C<sub>10</sub>H<sub>10</sub>Br<sub>2</sub>O<sub>2</sub> (space group Cc, #9)
functional: r²SCAN+rVV10
stiffness coefficient c<sub>46</sub>: -2.5 GPa

intermetallic Cu<sub>3</sub>Ag (space group R-3m, #166)
functional: r²SCAN
ε<sub>2</sub> at 0.5 eV excluding the intraband (Drude) term: 14
ε<sub>2</sub> at 0.75 eV excluding the intraband (Drude) term: 3.8
ε<sub>2</sub> at 1 eV excluding the intraband (Drude) term: 1.6
ε<sub>2</sub> at 1.25 eV excluding the intraband (Drude) term: 0.81
ε<sub>2</sub> at 1.5 eV excluding the intraband (Drude) term: 0.69
ε<sub>2</sub> at 2 eV excluding the intraband (Drude) term: 5.8

Mg5Rh3 (space group Cmmm)
functional: r²SCAN
L* (CIELAB colour): 82
CIE a*: 0.00
CIE b*: 9
CIELAB chroma C*: 9

intermetallic AgGa<sub>5</sub>Al<sub>6</sub> (space group C2/m, #12)
functional: r²SCAN
free-carrier plasma energy without interband screening: 9.22 eV
minimum unscreened ħω_p over polarizations: 8.98 eV
first (lowest) plasmon energy: 14.71 eV
−ε<sub>1</sub>/ε<sub>2</sub> at 633 nm: 2.2
solar absorptivity of the opaque material: 10 %
visible light transmission (VLT) through a 10 nm film: 8 %